Calculated properties

## 3C-SiC (F-43m), W on Si's site, in its lowest form at each charge
DD-r2SCAN results
remark: not checked against measurements
charge-state +1 relaxation volume, Fermi level pinned to the valence band edge: 6.6 Å^3
relaxation volume ΔV_rel of the +1 charge state, Fermi energy at the conduction band edge: 6.3 Å^3
minimum dE_f/dε over defect orientations for biaxial tensile strain in the (001) plane, q = +1, EF at the VBM: -149 meV/%
upper bound over defect orientations of the formation energy change per unit tensile biaxial strain in the (001) plane, charge +1, Fermi level at VBM: -91 meV/%
lowest slope of formation energy vs. tensile strain among defect orientations, uniaxial stress along [110], charge +1, Fermi level at the valence band maximum: -79 meV/%
strain coefficient of the formation energy (tension positive) for uniaxial loading along [110] with free lateral relaxation, most positive over orientations, charge +1, Fermi level at EV: -48 meV/%

## silicon, Fe–B defect pair (Fe_{i}–B_{Si}), lowest-energy configuration for each charge state
HSE06 hybrid DFT results
V_rel (q = 0): -12.1 Å^3
dE_f/dε for biaxial strain in the (001) plane, tension positive, q = 0: 93 meV/%
lowest slope of formation energy vs. tensile strain among defect orientations, uniaxial stress along [110], charge 0: 37 meV/%
strain sensitivity of the defect formation energy under [110] uniaxial tensile stress, signed maximum over orientations (q = 0): 50 meV/%

## B2 nickel monoaluminide (Pm-3m), S atom occupying an Al lattice site
RPBE results
remark: not checked against measurements
Ω_rel: 1.4 Å^3
rate of change of formation energy with (001) in-plane biaxial tensile strain: -9 meV/%
formation energy change per unit tensile strain under [100] uniaxial stress: -3 meV/%

## β-silicon nitride, Ag atom occupying a Si lattice site, lowest-energy configuration for each charge state
r2SCAN meta-GGA results
remark: not checked against measurements
charge-state -3 relaxation volume, Fermi level pinned to the valence band edge: 16.7 Å^3
relaxation volume ΔV_rel of the -3 charge state, Fermi energy at the conduction band edge: 9.8 Å^3
formation energy shift per percent of tensile biaxial (001) strain, q = -3, at EF = EV: -372 meV/%
lowest slope of formation energy vs. tensile strain among defect orientations, uniaxial stress along [100], charge -3, Fermi level at the valence band maximum: -167 meV/%
strain coefficient of the formation energy (tension positive) for uniaxial loading along [100] with free lateral relaxation, most positive over orientations, charge -3, Fermi level at EV: -4 meV/%

## hexagonal lanthanum oxide, Si atom occupying a La lattice site, lowest-energy configuration for each charge state
r2SCAN meta-GGA results
remark: not checked against measurements
charge-state +1 relaxation volume, Fermi level pinned to the valence band edge: -2.1 Å^3
relaxation volume ΔV_rel of the +1 charge state, Fermi energy at the conduction band edge: -1.8 Å^3
formation energy shift per percent of tensile biaxial (001) strain, q = +1, at EF = EV: 286 meV/%
strain coefficient of the formation energy for uniaxial stress along [100], tension positive, charge state q = +1, EF = VBM: 55 meV/%

## ferroelectric orthorhombic hafnium oxide, Sc atom occupying a Hf lattice site, lowest-energy configuration for each charge state
DD-r2SCAN results
remark: not checked against measurements
charge-state -1 relaxation volume, Fermi level pinned to the valence band edge: 1.0 Å^3
relaxation volume ΔV_rel of the -1 charge state, Fermi energy at the conduction band edge: -0.8 Å^3
formation energy shift per percent of tensile biaxial (001) strain, q = -1, at EF = EV: -8 meV/%
strain coefficient of the formation energy for uniaxial stress along [100], tension positive, charge state q = -1, EF = VBM: 20 meV/%

## CuAl2 (I4/mcm), Mn on Al's site
r2SCAN meta-GGA results
ΔV_rel, 192-site supercell: -1.1 Å^3
distance from the point-defect atom to the closest copper atom: 2.63 angstrom
distance of the Mn defect atom from the centre of its site: 0.08 angstrom
Bader charge of the Mn defect atom: 0.32 e
on-site magnetic moment of the Mn point defect, component along the net moment of the supercell: 3.78 μB

## IGZO (P2/m), Na at an interstitial site, ordered cations, minimum-energy point on the diffusion path
HSE06 hybrid DFT results
remark: a rival form or path lies close; not checked against measurements
charge-state +1 relaxation volume, Fermi level pinned to the valence band edge: 10.7 Å^3
relaxation volume ΔV_rel of the +1 charge state, Fermi energy at the conduction band edge: 14.4 Å^3

## molybdenum (Im-3m), Al on a lattice site
r2SCAN meta-GGA results
ΔV_rel, 216-site supercell: -1.4 Å^3
distance from the point-defect atom to the closest molybdenum atom: 2.76 angstrom
Bader charge of the Al defect atom: 1.03 e

## monoclinic zirconia, zirconium–oxygen divacancy (V_{Zr}–V_{O}), lowest-energy configuration for each charge state
HSE06 hybrid DFT results
remark: not checked against measurements
charge-state -3 relaxation volume, Fermi level pinned to the valence band edge: 5.2 Å^3
relaxation volume ΔV_rel of the -3 charge state, Fermi energy at the conduction band edge: 6.9 Å^3

## α-alumina (R-3c), P atom occupying an Al lattice site, lowest-energy configuration for each charge state
r2SCAN meta-GGA results
remark: not checked against measurements
charge-state -1 relaxation volume, Fermi level pinned to the valence band edge: 10.6 Å^3
relaxation volume ΔV_rel of the -1 charge state, Fermi energy at the conduction band edge: 2.6 Å^3

## alpha-beryllium oxide, Be vacancy, lowest-energy configuration for each charge state
DD-r2SCAN results
remark: not checked against measurements
charge-state -2 relaxation volume, Fermi level pinned to the valence band edge: 5.2 Å^3
relaxation volume ΔV_rel of the -2 charge state, Fermi energy at the conduction band edge: -11.1 Å^3
formation energy shift per percent of tensile biaxial (001) strain, q = -2, at EF = EV: -253 meV/%
strain coefficient of the formation energy for uniaxial stress along [100], tension positive, charge state q = -2, EF = VBM: -95 meV/%

## β-Ga2O3 (C2/m), Mo on Ga's site, in its lowest form at each charge
DD-r2SCAN results
remark: not checked against measurements
charge-state +2 relaxation volume, Fermi level pinned to the valence band edge: 4.4 Å^3
relaxation volume ΔV_rel of the +2 charge state, Fermi energy at the conduction band edge: 18.7 Å^3

## cubic diamond (carbon), S at an interstitial site, minimum-energy geometry along the jump path
HSE06 hybrid DFT results
remark: the same calculation in r2SCAN missed its lab check
V_rel (q = 0): 16.6 Å^3

## aluminum nitride, vacancy–Zr defect pair (V_{N}–Zr_{Al}), lowest-energy configuration for each charge state
HSE06 hybrid DFT results
remark: not checked against measurements
V_rel (q = 0): 6.2 Å^3
dE_f/dε for biaxial strain in the (001) plane, tension positive, q = 0: -168 meV/%
lowest slope of formation energy vs. tensile strain among defect orientations, uniaxial stress along [100], charge 0: -96 meV/%
strain sensitivity of the defect formation energy under [100] uniaxial tensile stress, signed maximum over orientations (q = 0): -41 meV/%

## zinc-blende ZnSe (F-43m), interstitial H next to interstitial H, in its lowest form at each charge
DD-r2SCAN results
remark: not checked against measurements
V_rel (q = 0): 6.6 Å^3
lowest (most negative or least positive) strain derivative of the formation energy among defect orientations, (001) biaxial tension, q = 0: -29 meV/%
largest (most positive or least negative) strain derivative of the formation energy among defect orientations, (001) biaxial tension, q = 0: -19 meV/%
lowest slope of formation energy vs. tensile strain among defect orientations, uniaxial stress along [110], charge 0: -15 meV/%
strain sensitivity of the defect formation energy under [110] uniaxial tensile stress, signed maximum over orientations (q = 0): -10 meV/%

## aluminum arsenide, H–Si defect pair (H_{i}–Si_{Al}), lowest-energy configuration for each charge state
r2SCAN meta-GGA results
remark: the pair may not be bound; not checked against measurements
charge-state +2 relaxation volume, Fermi level pinned to the valence band edge: 7.5 Å^3
relaxation volume ΔV_rel of the +2 charge state, Fermi energy at the conduction band edge: 1.2 Å^3
minimum dE_f/dε over defect orientations for biaxial tensile strain in the (001) plane, q = +2, EF at the VBM: -52 meV/%
upper bound over defect orientations of the formation energy change per unit tensile biaxial strain in the (001) plane, charge +2, Fermi level at VBM: -29 meV/%
lowest slope of formation energy vs. tensile strain among defect orientations, uniaxial stress along [110], charge +2, Fermi level at the valence band maximum: -42 meV/%
strain coefficient of the formation energy (tension positive) for uniaxial loading along [110] with free lateral relaxation, most positive over orientations, charge +2, Fermi level at EV: -7 meV/%

## diamond-cubic Ge (Fd-3m), interstitial H next to interstitial H, in its lowest form at each charge
DD-r2SCAN results
V_rel (q = 0): 6.5 Å^3
lowest (most negative or least positive) strain derivative of the formation energy among defect orientations, (001) biaxial tension, q = 0: -42 meV/%
largest (most positive or least negative) strain derivative of the formation energy among defect orientations, (001) biaxial tension, q = 0: -38 meV/%
lowest slope of formation energy vs. tensile strain among defect orientations, uniaxial stress along [110], charge 0: -20 meV/%
strain sensitivity of the defect formation energy under [110] uniaxial tensile stress, signed maximum over orientations (q = 0): -18 meV/%

## zinc-blende SiGe (F-43m), interstitial Mn, an ordered alloy, in its lowest form at each charge
DD-r2SCAN results
remark: not checked against measurements
charge-state +1 relaxation volume, Fermi level pinned to the valence band edge: 9.0 Å^3
relaxation volume ΔV_rel of the +1 charge state, Fermi energy at the conduction band edge: 6.4 Å^3
formation energy shift per percent of tensile biaxial (001) strain, q = +1, at EF = EV: -63 meV/%
lowest slope of formation energy vs. tensile strain among defect orientations, uniaxial stress along [110], charge +1, Fermi level at the valence band maximum: -36 meV/%
strain coefficient of the formation energy (tension positive) for uniaxial loading along [110] with free lateral relaxation, most positive over orientations, charge +1, Fermi level at EV: -26 meV/%

## epsilon-cobalt monosilicide, Nb atom occupying a Co lattice site
RPBE results
remark: not checked against measurements
Ω_rel: 13.8 Å^3
solute local moment: 0.3 μB
difference in total spin moment between the defective and perfect supercells, M(defect) − M(perfect): 1.6 μB
rate of change of formation energy with (001) in-plane biaxial tensile strain: -216 meV/%
formation energy change per unit tensile strain under [100] uniaxial stress: -77 meV/%

## rutile germanium dioxide (P42/mnm), vacancy–F defect pair (V_{Ge}–F_{O}), lowest-energy configuration for each charge state
HSEsol results
remark: not checked against measurements
charge-state -3 relaxation volume, Fermi level pinned to the valence band edge: 7.4 Å^3
relaxation volume ΔV_rel of the -3 charge state, Fermi energy at the conduction band edge: -17.6 Å^3
formation energy shift per percent of tensile biaxial (001) strain, q = -3, at EF = EV: -241 meV/%
strain coefficient of the formation energy for uniaxial stress along [100], tension positive, charge state q = -3, EF = VBM: -63 meV/%

## alpha-quartz silica, Os atom occupying a Si lattice site, lowest-energy configuration for each charge state
HSE06 hybrid DFT results
remark: not checked against measurements
charge-state -1 relaxation volume, Fermi level pinned to the valence band edge: 14.6 Å^3
relaxation volume ΔV_rel of the -1 charge state, Fermi energy at the conduction band edge: -2.2 Å^3

## indium phosphide, Cu at an interstitial site, minimum-energy geometry along the jump path
DD-r2SCAN results
remark: the same calculation in r2SCAN missed its lab check
charge-state +1 relaxation volume, Fermi level pinned to the valence band edge: 8.6 Å^3
relaxation volume ΔV_rel of the +1 charge state, Fermi energy at the conduction band edge: 22.6 Å^3

## ruthenium aluminide (Pm-3m), Pd atom occupying an Al lattice site
r2SCAN meta-GGA results
ΔV_rel, 216-site supercell: 2.7 Å^3
distance from the point-defect atom to the closest ruthenium atom: 2.61 angstrom
Bader charge of the Pd defect atom: -0.32 e

## rhombohedral lanthanum aluminate (R-3c), Cu atom occupying an Al lattice site, lowest-energy configuration for each charge state
r2SCAN meta-GGA results
remark: rough, as the host's stress is far from linear; not checked against measurements
charge-state -2 relaxation volume, Fermi level pinned to the valence band edge: 14.1 Å^3
relaxation volume ΔV_rel of the -2 charge state, Fermi energy at the conduction band edge: 16.0 Å^3
formation energy shift per percent of tensile biaxial (001) strain, q = -2, at EF = EV: -292 meV/%
strain coefficient of the formation energy for uniaxial stress along [100], tension positive, charge state q = -2, EF = VBM: -66 meV/%